cubic CaMgRuH6 (space group F-43m, #216) | r²SCAN shifted to the HSE06 gap | refractive index at long wavelengths 2.14 | electronic permittivity 4.58 | refractive index at 589 nm 2.20 | Abbe number 29 | onset of direct absorption at 1 per μm 4.97 eV | calculated onset above band gap 0.82 eV
NaTl2VBr6 (space group R-3) | r²SCAN+U+rVV10 | electrons per atom (filled shells, Tl 6s) 2.0 | band centre from the valence band top (filled shells, Tl 6s) -3.50 eV | electrons per atom (filled shells, Tl 6p) 0.8 | electrons per atom (filled shells, V 3d) 3.4 | band centre from the valence band top (filled shells, V 3d) -1.78 eV | electrons per atom (filled shells, Br 4p) 5.5
tetragonal CsTlSnCl4 (space group I4mm, #107) | DFT-HSE06 | calculated least direct gap 2.22 eV | calculated band gap with spin-orbit coupling 2.02 eV | calculated least direct gap with spin-orbit coupling 2.02 eV
monoclinic Bi2NiSnO6 (space group P21/c, #14) | r²SCAN+U | elastic constant (C46) 1.7 GPa
monoclinic Sc5Ni (space group C2/m, #12) | DFT-r2SCAN | electrons per atom (filled shells, Sc 3d) 1.9 | band centre from the Fermi level (filled shells, Sc 3d) -1.16 eV | electrons per atom (filled shells, Ni 3d) 8.8 | band centre from the Fermi level (filled shells, Ni 3d) -2.28 eV
rhombohedral Ba4La3YTe8 (space group R-3m, #166) | r²SCAN+rVV10 | nearest neighbours (Y–Te) 3.16 Å | nearest neighbours (La–Te) 3.25 Å | nearest neighbours (Ba–Te) 3.42 Å
rhombohedral Co3Te8 (space group R-3, #148) | DFT-r2SCAN | mean Bader basin volume (Co) 12.6 Å³ | mean Bader basin volume (Te) 27.6 Å³
cubic BaIrSb (space group P213, #198) | r²SCAN+rVV10 | plasma frequency 2.41 eV | rms Fermi velocity 5.27 ×10⁵ m/s | resistivity times mean free path 45.1 ×10⁻¹⁶ Ω m²
tetragonal ScCuAs2 (space group I4/mmm, #139) | DFT-r2SCAN | mean Bader charge (Sc) 1.63 e | mean Bader charge (Cu) 0.10 e | mean Bader charge (As) -0.87 e
Zr3PSe3 (space group P21/m) | DFT-r2SCAN | elastic constant (C11) 126 GPa | elastic constant (C12) 61.9 GPa | elastic constant (C13) 20.6 GPa | elastic constant (C22) 154 GPa | elastic constant (C23) 16.3 GPa | elastic constant (C33) 180 GPa
InGa4Bi (space group P6/mmm) | DFT-r2SCAN | interband ε2 (3 eV) 13 | interband ε2 (5 eV) 2.6
Rb3AuAt2 (space group Immm) | r²SCAN+rVV10 | energy above hull 50 meV/atom | density 5.01 g/cm³ | formation energy with spin-orbit coupling -0.950 eV/atom
tetragonal Ag2AuAsSe4 (space group I-4, #82) | r²SCAN+rVV10 | interband ε2 (3 eV) 11 | interband ε2 (5 eV) 5.1
Pb2HgO2IBr (space group Cm) | DFT-HSE06 | calculated least direct gap 3.23 eV | calculated band gap with spin-orbit coupling 2.45 eV | calculated least direct gap with spin-orbit coupling 2.82 eV
cubic Y12Fe6Bi (space group Im-3, #204) | DFT-r2SCAN | calculated band gap 0.00 eV
orthorhombic Sr4SbNTe (space group Cmcm, #63) | r²SCAN+rVV10 | electrons per atom (filled shells, Sb 5s) 1.8 | band centre from the valence band top (filled shells, Sb 5s) -8.33 eV | electrons per atom (filled shells, Sb 5p) 5.0 | band centre from the valence band top (filled shells, Sb 5p) -1.43 eV | electrons per atom (filled shells, N 2p) 4.9 | band centre from the valence band top (filled shells, N 2p) -1.24 eV